When the reaction O-H* + MoO2Br2 → O-MoO2Br* + HBr at a full inhibitor layer of acetylacetone (enol) (bound by Hacac + OH* → C5H7O2* + H2O; 3.6 per nm²), less one molecule per cell, on amorphous Al2O3 with 7.2 OH per nm² (1.11 nm² cell) is calculated with ωB97M-V//r2SCAN+rVV10 (remark: not checked against measurements; one patch of a glass that a learned potential made; the slab has a lower form), the ΔEr for forming the adsorbed products from the non-interacting reactants is -0.87 eV and the overall reaction energy, separated reactants to separated products is -0.84 eV. When the reaction MoO2Cl2 → MoO2Cl* + Cl* at a full inhibitor layer of methanesulfonic acid (bound by MeSO3H → CH3SO3* + ½ H2; 5.9 per nm²), less one molecule per cell, on clean molybdenum (110) surface (slab cell with a surface area of 1.54 nm²) is calculated with rev-vdW-DF2//r2SCAN+rVV10 (remark: not checked against measurements; the inhibitors move aside, over an unknown barrier; the reference layer relaxed to a lower form), the ΔEr for forming the adsorbed products from the non-interacting reactants is -0.49 eV. When the reaction acac* + O* → CH3C(O)CHC(CH2)O* + OH* on Co(0001) (acac: acetylacetonate) is calculated with optB88-vdW//rev-vdW-DF2 (remark: not checked against measurements), the reaction energy with each species adsorbed separately is 0.29 eV. When the reaction O-H* + MoO2Cl2 → O-MoOCl2(OH)* on amorphous TiO2 surface bearing 4.1 OH groups per nm² (slab cell with a surface area of 1.46 nm²) is calculated with HSE06-D3(BJ)//r2SCAN+rVV10 (remark: not checked against measurements; one patch of a glass that a learned potential made), the ΔEr for forming the adsorbed products from the non-interacting reactants is -1.28 eV. When the etch step *AlCl + *Cl → AlCl2(g) (the Al is an adatom, and takes Cl from the terrace) on Cl-covered RuAl(110) (1.0 Cl/nm² on the terrace) (A = 1.00 nm² per surface cell) is calculated with rev-vdW-DF2//r2SCAN+rVV10 (remark: not checked against measurements; its electronic state is in doubt; r2SCAN+rVV10's magnetism here may be an artefact; the open-shell product is less sure), the ΔE_rxn (to separated products) is 3.68 eV and the product desorption energy is 3.41 eV. We ran rev-vdW-DF2 on SiHCl3(ads) → SiHCl2(ads) + Cl(ads) on the Ru(0001) surface (remark: not checked against measurements) and found that its reaction energy with each species adsorbed separately is -2.79 eV. We ran r2SCAN+rVV10 on the reaction Mo(CO)6 → Mo(CO)5* + CO* at a full inhibitor layer of aniline (bound by aniline → C6H6N* + ½ H2; 2.0 per nm²) on clean tungsten (110) surface (slab cell with a surface area of 1.48 nm²) (remark: not checked against measurements; other bonds change too) and found that its ΔEr for forming the adsorbed products from the non-interacting reactants is -4.59 eV. We ran RPBE//rev-vdW-DF2 on the reaction SiI2OCH(CH2N(CH3)2)(CH3)* → SiIOCH(CH2N(CH3)2)(CH3)* + I* on Ni-terminated δ-Ni2Si(100) (axes b < a < c) (remark: not checked against measurements) and found that its reaction energy with each species adsorbed separately is -0.55 eV. When the surface reaction TaBr2(a) → TaBr(a) + Br(a) on the N termination of ε-TaN(10-11) is calculated with r2SCAN+rVV10//rev-vdW-DF2 (remark: this method puts whole depositions too far uphill), the reaction energy with each species adsorbed separately is -0.39 eV. When (CH3)2NNH2* → N(CH3)2* + NH2* on Rh(111) precovered with 6.0 N atoms/nm² (lateral cell area: 1.01 nm²) is calculated with rev-vdW-DF2 (remark: not checked against measurements; the layer has a lower arrangement that the search missed), the reaction energy with each species adsorbed separately is -0.35 eV. We ran optB88-vdW//rev-vdW-DF2 on the reaction SiHCl3* → SiHCl2* + Cl* on Si-terminated CoSi2(111) (remark: not checked against measurements) and found that its reaction energy with each species adsorbed separately is -0.62 eV. We ran optB88-vdW//rev-vdW-DF2 on the Ir(CH2CHCH2)3* fragmentation step giving Ir(CH2CHCH2)2* + CH2CHCH2* on an IrAl(110) slab with an Al/Ir mixed termination (remark: this method puts whole depositions too far uphill; a bond is so stretched that an adsorbate may be little more than its pieces) and found that its reaction energy with each species adsorbed separately is -2.55 eV. When the reaction Al(dmap)(CH3)2* → Al(CH3)2* + dmap* on Al-terminated θ-CuAl2(001) (dmap: 1-dimethylamino-2-propoxide) is calculated with rev-vdW-DF2 (remark: this method puts whole depositions too far uphill), the reaction energy with each species adsorbed separately is 0.29 eV. When the reaction HfCp2Me2 → Hf(C5H5)Me2* + C5H5* (HfCp2Me2 = bis(cyclopentadienyl)dimethylhafnium) on clean platinum (111) surface (slab cell with a surface area of 1.07 nm²) is calculated with r2SCAN+rVV10 (remark: not checked against measurements; its electronic state is in doubt), the ΔEr for forming the adsorbed products from the non-interacting reactants is -2.56 eV. When the reaction MeCpH* → (MeCp)* + H* on Sc/Si-terminated ScSi(010) (axes c < a < b) (MeCpH: 1-methylcyclopentadiene) is calculated with rev-vdW-DF2 (remark: not checked against measurements), the reaction energy with each species adsorbed separately is -1.09 eV. When the reaction Ru(chd)(CO)3 → Ru(chd)(CO)2* + CO (Ru(chd)(CO)3 = tricarbonyl(1,3-cyclohexadiene)ruthenium) on hydroxylated m-ZrO2(-111) with 4.5 bridging OH/nm² (slab cell with a surface area of 1.33 nm²) is calculated with r2SCAN+rVV10 (remark: not checked against measurements), the ΔEr for forming the adsorbed products from the non-interacting reactants is -0.08 eV, the overall reaction energy, separated reactants to separated products is 0.29 eV and the desorption energy of the gaseous by-product is 0.37 eV. When the etch step (*Ge)GeH3 + H(g) → *Ge• + GeH4(g) (H• breaking the last Ge-Ge back bond; once the site has reacted with 2 H2) on 2×1-reconstructed Si0.5Ge0.5(100) surface, one H per dimer atom (A = 1.22 nm² per surface cell) is calculated with RPBE//r2SCAN+rVV10 (remark: not checked against measurements; its electronic state is in doubt; one random arrangement of the alloy), the final-state energy before desorption, relative to the separated reactants is -1.83 eV and the product desorption energy is -0.18 eV. When the reaction Si3H8 → SiH(SiH3)2* + H* on bare Si(100), with buckled dimers (p(2×2)) (1.18 nm² cell) is calculated with r2SCAN+rVV10 (remark: not checked against measurements), the ΔEr for forming the adsorbed products from the non-interacting reactants is -2.49 eV. We ran HSE06-D3(BJ)//r2SCAN+rVV10 with a ωB97M-V cluster correction on the reaction Cl* + H* → HCl(g) (recombinative desorption) at neighbouring atoms of two dimers in one row (Si-Cl and Sn-H) on otherwise H-passivated Si(001)-2×1 surface (lateral cell area of 2.36 nm²) (remark: not checked against measurements) and found that its reaction energy with products at infinite separation is 2.73 eV, its ΔE(ads. products), pre-desorption reaction energy is 2.32 eV and its desorption energy of the gaseous product is 0.41 eV. We ran optB88-vdW//rev-vdW-DF2 on the dissociation of Mo(HI)(NH)* into Mo(NH)* and HI* on Mo/N-terminated β-Mo2N(001) (remark: this method puts whole depositions too far uphill; the program warned about an electronic state) and found that its reaction energy with each species adsorbed separately is 0.21 eV. When CH3C* → CH3* + C* on Al/Co-terminated CoAl(110) is calculated with optB88-vdW//rev-vdW-DF2 (remark: not checked against measurements), the reaction energy with each species adsorbed separately is 0.70 eV. When the etch step (*O)3Si(OCH3) + HF(g) + H2O(g) → (*O)2SiF(OCH3) + *OH + H2O(g) (HF breaking the Si-O back bond, with H2O as the proton's relay) on α-cristobalite SiO2(101) with 4.9 single silanols per nm² (1.63 nm² cell) is calculated with RPBE//r2SCAN+rVV10 (remark: not checked against measurements; the product is barely a minimum), the adsorbed product complex energy with respect to the isolated reactants is 0.71 eV. We ran rev-vdW-DF2 on splitting of chemisorbed HCO into adsorbed CH and an oxygen adatom on Si-terminated NiSi2(111) (remark: not checked against measurements) and found that its reaction energy with each species adsorbed separately is 0.11 eV. When the surface reaction Rh(C2H5)Cl2_ads → Rh(C2H4)Cl2_ads + H_ads on RhAl(110), Al/Rh termination is calculated with rev-vdW-DF2 (remark: this method puts whole depositions too far uphill), the reaction energy with each species adsorbed separately is -0.19 eV.